Calculated properties

| formula | space group | theory | result |
|---|---|---|---|
| Fe2ScGeC | Cmcm, orthorhombic | r2SCAN with spin–orbit coupling | mL(Fe) with spins along the a direction 0.033 μ_B |
| ScCrBr6 | P-31c | r2SCAN with spin–orbit coupling | m_orb(Br) for M ∥ c 0.002 μ_B; Br orbital moment for magnetization along [1 −1 0] 0.002 μ_B |
| NiCoScSi2 | I-4m2, tetragonal | r2SCAN with spin–orbit coupling | m_orb(Sc) for M ∥ c 0.005 μ_B; m_orb(Co) for M ∥ c 0.035 μ_B; mL(Sc) with spins along the a direction 0.005 μ_B; mL(Co) with spins along the a direction 0.028 μ_B |
| PtNi6Co5 | Cmmm, orthorhombic | r2SCAN with spin–orbit coupling | m_orb(Pt) for M ∥ c 0.111 μ_B; m_orb(Pt) for M ∥ b 0.120 μ_B |
| Co5Ir | Amm2 | r2SCAN with spin–orbit coupling | mL(Ir) with spins along the a direction 0.061 μ_B; m_orb(Ir) for M ∥ c 0.054 μ_B |
| PtRh5Fe4 | P4/mmm, tetragonal | r2SCAN with spin–orbit coupling | m_orb(Pt) for M ∥ c 0.122 μ_B; mL(Pt) with spins along the a direction 0.126 μ_B |
| Cs2RbMnCl6 | I4/mmm | r2SCAN with spin–orbit coupling | m_orb(Mn) for M ∥ c -0.009 μ_B; mL(Mn) with spins along the a direction 0.005 μ_B |
| Zn2Pd9V | P4/mmm, tetragonal | r2SCAN with spin–orbit coupling | m_orb(V) for M ∥ c 0.021 μ_B; mL(V) with spins along the a direction 0.018 μ_B |